Computed values

[SCAN+rVV10] Pd₄Ni, (001) surface slab, approximately 9 Å thick, {100} in cubic notation: net magnetization = 0.41 μB per atom
[r²SCAN] diiron silicide (Fe₂Si) in P4/mmm, (101) face, 10.5 Å thick layer: net magnetization = 1.17 μB per atom
[BEEF-vdW] IrCo₄Pt in C2: net magnetization = 1.22 μB per atom
[LDA+SOC] Heusler CeCu₂In: net magnetization = 0.01 μB per atom
[PBEsol] Fe₅Co₃PtNi in P4mm, (110) face, 7.7 Å thick layer: net magnetization = 2.01 μB per atom
[N12] Pt₂Pd₂Ni₅ in C2/m, (100) face, 5.2 Å thick layer: net magnetization = 0.47 μB per atom
[PBEsol] Zr₂CoS₄ in Cm: net magnetization = 0.09 μB per atom
[HSE06+D3(BJ)] NbWV2S5Te3 in Pm (remark: doubtful: the run may have ended in a false, metastable or unconverged electronic or spin state): net magnetization = 0.16 μB per atom
[r²SCAN] Rh₃Co₄ in Imm2: net magnetization = 1.54 μB per atom
[r²SCAN] Ti2WCo3Ge3 in Amm2: net magnetization = 0.18 μB per atom
[r²SCAN] Fe5Pt5Pd2 in C2/m, (100) surface, 12.1 Å film: net magnetization = 1.53 μB per atom
[PBEsol] CeAl₂Ge₂ in P3̄m1, (101̄1) face, 9.7 Å thick layer: net magnetization = 0.20 μB per atom